Calculated properties

Task: estimate the r²SCAN+rVV10 result for Fm-3m Ag(110) on I-42d CuAlTe2(110).
Answer: shortest distance across the interface 2.68 Å and interfacial dipole -0.534 eV

Q: What does r²SCAN+rVV10 with HSE06 band edges give for the MgBr$_{2}$ (0001)/GaP (111)B heterojunction?
A: The band offset VBM(MgBr$_{2}$) − VBM(GaP) is -3.59 eV and the band offset CBM(MgBr$_{2}$) − CBM(GaP) is -0.342 eV.

Task: estimate the r²SCAN+rVV10 result for InP (110) on a SiC (110) (F-43m) substrate.
Answer: ideal work of separation 1.87 J m-2, shortest distance across the interface 2.24 Å and interfacial dipole -0.375 eV

Task: estimate the r²SCAN+rVV10 result for I4/mmm Pt2Si(100) on P21/c HfO2(111) (remark: this method failed a lab check: work of separation).
Answer: ideal work of separation 1.46 J m-2

Task: estimate the r²SCAN+rVV10 result for Mo (110) on a K$_{3}$AuO (110) substrate.
Answer: shortest distance across the interface 3.31 Å and interfacial dipole 2.83 eV

Task: estimate the r²SCAN+rVV10 result for monoclinic Ga$_{2}$O$_{3}$ (100) on a cubic CuI (110) substrate, fit 2.
Answer: ideal work of separation 0.242 J m-2, shortest distance across the interface 2.12 Å and interfacial dipole -0.464 eV

Q: What does r²SCAN+rVV10 with HSE06 band edges give for the SrTiO$_{3}$ (110)/NaInS$_{2}$ (10-14) heterojunction, fit 2?
A: The band offset VBM(SrTiO$_{3}$) − VBM(NaInS$_{2}$) is -1.56 eV and the band offset CBM(SrTiO$_{3}$) − CBM(NaInS$_{2}$) is -1.03 eV.

Task: estimate the r²SCAN+rVV10 result for LiF (100) on a LiBr (100) substrate, fit 2.
Answer: ideal work of separation 0.218 J m-2, shortest distance across the interface 1.96 Å and interfacial dipole -1.22 eV

Task: estimate the r²SCAN+rVV10 with HSE06 band edges result for the Ba$_{2}$MgWO$_{6}$ (100)/Ba$_{3}$TiS$_{5}$ (001) heterojunction.
Answer: band offset VBM(Ba$_{2}$MgWO$_{6}$) − VBM(Ba$_{3}$TiS$_{5}$) -1.67 eV and band offset CBM(Ba$_{2}$MgWO$_{6}$) − CBM(Ba$_{3}$TiS$_{5}$) 0.418 eV

Q: What does r²SCAN+rVV10 with HSE06 band edges give for the BaWO$_{4}$ (001)/BaZnOS (010) heterojunction?
A: The band offset VBM(BaWO$_{4}$) − VBM(BaZnOS) is -2.08 eV and the band offset CBM(BaWO$_{4}$) − CBM(BaZnOS) is 0.761 eV.

Q: What does r²SCAN+rVV10 with HSE06 band edges give for a MgAg (110)/MgCl$_{2}$ (0001) Schottky contact (remark: this method failed a lab check: a barrier's change between two metals on one substrate)?
A: The barrier height Φ$_{Bn}$ is 1.70 eV and the barrier height Φ$_{Bp}$ is 5.30 eV.

Task: estimate the r²SCAN+rVV10 with HSE06 band edges result for a Tm (10-11)/Li$_{2}$ZrF$_{6}$ (10-10) Schottky contact (remark: this method failed a lab check: a barrier's change between two metals on one substrate; 4f levels left out).
Answer: barrier height Φ$_{Bn}$ 0.853 eV and barrier height Φ$_{Bp}$ 8.13 eV

Task: estimate the r²SCAN+rVV10 with HSE06 band edges result for a ScAl$_{3}$ (100)/SnF$_{4}$ (001) Schottky contact (remark: this method failed a lab check: a barrier's change between two metals on one substrate).
Answer: barrier height Φ$_{Bn}$ 0.00975 eV and barrier height Φ$_{Bp}$ 5.53 eV

Task: estimate the r²SCAN+rVV10 result for monolayer GeSe on RuO2(110) (remark: the sheet didn't stay whole).
Answer: W$_{ad}$ (unrelaxed) 1.99 J m-2, interface distance d 1.72 Å, contact work function 5.50 eV and vacuum level (VL) shift due to the added sheet -1.01 eV

Task: estimate the r²SCAN+rVV10 with HSE06 band edges result for the cubic ZnS (110)/Sr$_{2}$ZnN$_{2}$ (001) heterojunction, fit 2.
Answer: band offset VBM(ZnS) − VBM(Sr$_{2}$ZnN$_{2}$) -2.59 eV and band offset CBM(ZnS) − CBM(Sr$_{2}$ZnN$_{2}$) -0.809 eV

Task: estimate the DFT (r2SCAN) result for ordered Ba$_{1.75}$Sr$_{0.25}$PbTiO$_{6}$ (Pmm2).
Answer: density ρ 7.03 g cm⁻³, decomposition energy (negative if stable) 25 meV atom⁻¹ and cohesive energy per atom 5.50 eV atom⁻¹

Q: What does a dielectric-dependent hybrid with spin–orbit coupling give for the La$_{x}$Bi$_{1-x}$ScO$_{3}$ (x = 0.5)/SrZrO$_{3}$ heterojunction, coherently strained to (001)-oriented La$_{0.5}$Bi$_{0.5}$ScO$_{3}$ (remark: this method failed a lab check: barrier for electrons)?
A: The band offset CBM(SrZrO$_{3}$) − CBM(La$_{0.5}$Bi$_{0.5}$ScO$_{3}$) is 0.856 eV.

Q: What does DFT (r2SCAN) give for the amorphous Al$_{2}$O$_{3}$/MgRu interface (remark: a learned potential made the glass)?
A: The vacuum work function of the separated metal slab is 3.29 eV and the W$_{sep}$ (unrelaxed) is 1.77 J m-2.

Q: What does r²SCAN+rVV10 with HSE06 band edges give for a vertical ZrSeS/PtSeS heterostructure of monolayers (remark: this method failed a lab check: barrier for holes)?
A: The band offset VBM(PtSeS) − VBM(ZrSeS) is -0.467 eV.

Task: estimate the r²SCAN+rVV10 with HSE06 band edges result for the GaAs (110)/orthorhombic SrZrO$_{3}$ (001) heterojunction.
Answer: band offset VBM(GaAs) − VBM(SrZrO$_{3}$) 3.69 eV and band offset CBM(GaAs) − CBM(SrZrO$_{3}$) -0.311 eV

Q: What does r²SCAN+rVV10 give for Fm-3m KF(100) on P-43m Cu3NbS4(110), fit 2?
A: The shortest distance across the interface is 1.93 Å.

Q: What does DFT (r2SCAN) give for an amorphous Al$_{0.7}$Si$_{0.3}$N$_{1.1}$/GaN gate stack (remark: a learned potential made the glass)?
A: The mass density of the insulator is 2.84 g cm⁻³ and the electronic dielectric constant of the gate insulator is 4.03.

Q: What does DFT (r2SCAN) give for Na3Zn2Al3S8 (P-4)?
A: The volume is 21.9 Å^3/atom.

Task: estimate the r²SCAN+rVV10 result for Mg (0001) on a Pb (111) substrate, fit 2.
Answer: ideal work of separation 1.11 J m-2, shortest distance across the interface 3.06 Å and contact potential difference 0.240 eV